DFT results

Calculations on Nb3Si5C8 (space group P3m1) (-1.2% uniaxial strain along [1-100]) with PBEsol yield a DOS near E_F (about ±0.4 eV) of 0.356 states/eV per atom, a strain energy per atom of 1.999 meV atom⁻¹ and a uniaxial stress σ (positive in tension) of -4.135 GPa.
Calculations on rhombohedral CoSnO₃ (space group #148) (uniaxial [0001] strain of -2%) with LDA yield a computed band gap of 0.00 eV.
With r2SCAN, we obtain for CaTi2O4-type MgAl₂O₄ (biaxially strained by +3.6% in the (001) plane) an average of the two in-plane principal stresses (tension taken as positive) of 15.08 GPa.
Calculations on rhombohedral BaMgZn₂ (space group #160) with PET-MAD-S 1.6 (machine-learned potential) yield a heat of formation of -0.16 eV per atom.
Calculations on Mo5Pd (space group P4/mmm) with PET-OMAD-S (machine-learned potential) yield a heat of formation of 0.12 eV per atom.
With PBEsol, we obtain for AgNaTa2O6 (space group Amm2) a bulk modulus B_0 of 213 GPa.
Calculations on MoSi2-type Au₂Al (space group #139) with PBEsol yield a DOS near E_F (about ±0.2 eV) of 0.238 states/eV per atom, an average Fermi velocity of 11.52 10⁵ m/s, a Hill-averaged shear modulus G_H of 31.55 GPa, a Hill Young's modulus E_H of 88.61 GPa and a polycrystalline Poisson's ratio ν (Hill average) of 0.405.
With MACE-MPA-0 (machine-learned potential), we obtain for Ti2Si2O7 (space group C2/m) (+1.5% uniaxial strain along [010]) a strain energy per atom of 0.805 meV atom⁻¹ and a uniaxial stress σ (positive in tension) of 1.583 GPa.